Calculated properties

1. ordered BaMo0.5W0.5O4 (I-4, No. 82), 1 + 1 superlattice: hybrid DFT (HSE06) computed band gap 5.83 eV
2. Co4Mn2GaSi (P4/nmm, No. 129), 2 + 2 superlattice: DFT (PBEsol) computed band gap 0.00 eV
3. D022 VPd3: DFT (r2SCAN) near-Fermi-level density of states (DOS, window half-width ≈ 0.4 eV) 0.910 states/eV per atom, spin polarisation near the Fermi level 37.16 %, maximum local spin moment 1.408 μ_B
4. CaFe2Ni3 (P6/mmm, No. 191): DFT (PBEsol) near-Fermi-level density of states (DOS, window half-width ≈ 0.4 eV) 0.827 states/eV per atom, spin polarisation near the Fermi level -61.17 %, maximum local spin moment 2.665 μ_B
5. HfVTe4 (P-3m1, No. 164), 1 + 1 superlattice: r2SCAN+D3(BJ) magnetic moment per atom 0.21 Bohr magnetons per atom
6. ordered K0.5Na0.5CdSb (P-3m1, No. 164): hybrid DFT (HSE06) (remark: doubtful: it includes the strain energy of another functional's geometry) formation energy per atom -0.42 eV atom⁻¹
7. TiNbCoNiCu2 (P-3m1, No. 164), 2 + 2 superlattice: DFT (r2SCAN) formation energy per atom -0.02 eV atom⁻¹
8. YLuH2ClI3 (P3m1, No. 156), 1 + 1 superlattice: rVV10 bulk modulus K 30 GPa
9. NaCaCl3 (R3c): DFT (PBEsol) formation energy per atom -2.20 eV atom⁻¹
10. LuScCu2Si2 (P-3m1, No. 164), 1 + 1 superlattice: rMS-RPBEl (remark: doubtful: it includes the strain energy of another functional's geometry) formation energy per atom -0.60 eV atom⁻¹
11. ScGaGeTe (P2_1/m, No. 11), 2 + 2 superlattice: DFT (r2SCAN) cell volume per atom 24.9 A^3/atom
12. BaGaBi (P3m1, No. 156): AK13 electron effective mass m* 0.38 mₑ
13. La2Au8InAg (P-4m2), 1 + 1 superlattice: DFT (r2SCAN) cell volume per atom 20.9 A^3/atom
14. Li2Se2AsPS2 (Pm, No. 6), 3 + 3 superlattice: DFT (PBEsol) density 3.715 g/cm3, avg. NN distance rNN 2.342 angstrom, unit cell dimension a 3.781 angstrom, length of lattice vector b 3.663 angstrom, lattice constant c 33.14 angstrom, conventional-cell β 93.18 deg
15. CrFeNi8 (P4/m, No. 83), 1 + 1 superlattice: DFT (PBEsol) (remark: doubtful) near-Fermi-level density of states (DOS, window half-width ≈ 0.4 eV) 1.370 states/eV per atom, spin polarisation near the Fermi level -29.87 %, maximum local spin moment 2.586 μ_B
16. MnSe (P6_3/mmc, No. 194): hybrid DFT (HSE06) (remark: not the ground state) computed band gap 0.00 eV [expt.: MnSe (NaCl type, Fm-3m): band gap 2.5 eV]
17. ordered MgSnSb0.5P0.5As (P1, No. 1), 2 + 2 superlattice: DFT (PBEsol) electron effective mass m* 0.06 mₑ
18. Nb2Cd3Ir3 (R-3m), 1 + 1 superlattice: PBEsol+DMFT largest long-lived d-shell local moment in the paramagnetic state 0.173 μ_B, highest instantaneous on-site magnetic moment of the d electrons 1.735 μ_B, QP mass enhancement 1.060
19. Cu3Ag3In2 (R-3m), 2 + 2 superlattice: SG4 formation energy per atom 0.01 eV atom⁻¹
20. EuLiTeF (P4/nmm): DFT (r2SCAN) cell volume per atom 21.7 A^3/atom
21. SnWO4 (I4_1md, No. 109): revTPSS (remark: doubtful: it includes the strain energy of another functional's geometry) formation energy per atom -1.66 eV atom⁻¹ [expt.: SnWO4 (phase not stated): formation enthalpy -1163 kJ/mol, or -2.009 eV/atom (298 K)]
22. FeNiPd3Au (Pmma, No. 51), 2 + 2 superlattice: PET-OMat-S (machine-learned potential) G_VRH 53.54 GPa, Young's modulus (Voigt–Reuss–Hill average) 143.0 GPa, ν (Hill average) 0.336, polycrystalline longitudinal sound velocity 4.253 km/s, transverse elastic wave velocity in the polycrystal 2.116 km/s, Debye characteristic temperature from elastic data 289.2 K
23. CoCuF4 (P-42_1m, No. 113), 2 + 2 superlattice: DFT (r2SCAN) cell volume per atom 11.3 A^3/atom
24. PdPtNi6 (P-6m2, No. 187), 1 + 1 superlattice: DFT (PBEsol) cell volume per atom 11.6 A^3/atom
25. AuZn2 (Fm-3m, No. 225): optPBE-vdW formation energy per atom -0.16 eV atom⁻¹
26. CsRbHfF4Br2 (Cm, No. 8), 1 + 1 superlattice: DFT (PBEsol) (remark: doubtful) direction-averaged hole mass mh (harmonic mean) 3.574 mₑ
27. HfSc2Au (P4/mmm, No. 123): DFT (PBEsol) near-Fermi-level density of states (DOS, window half-width ≈ 0.4 eV) 1.092 states/eV per atom
28. GeP, sheet: HLE17 valence band maximum below the vacuum level 6.99 eV
29. Ti4Ag (I4/mmm, No. 139): DFT (PBEsol) formation energy per atom -0.02 eV atom⁻¹
30. Co4Pd (Immm): DFT (PBEsol) formation energy per atom 0.06 eV atom⁻¹
31. MgO (Fm-3m, No. 225): rigid-ion Morse (force field) polycrystalline longitudinal sound velocity 9.292 km/s, transverse elastic wave velocity in the polycrystal 5.363 km/s, Debye characteristic temperature from elastic data 836.1 K [expt.: longitudinal speed of sound 9.696 km/s (rock salt, 293 K, Hill average of single-crystal constants, resonance), transverse speed of sound 6.03 km/s, Debye temperature 950 K (calorimetric, from low-temperature heat capacity)]
32. CaTlSCl, sheet: PET-OMat-S (machine-learned potential) (remark: doubtful: it includes the strain energy of another functional's geometry) formation energy per atom -1.63 eV atom⁻¹